Within GGA-PBEsol, rhombohedral PbB2GeO6 [R-3, no. 148] is found to have a lowest ω_opt(Γ) (< 0 if imaginary) of 88.42 cm⁻¹, a direction-averaged optical dielectric constant of 4.101, a static refractive index n(0) averaged over directions of 2.025 and a birefringence (n_e − n_o) of -0.084.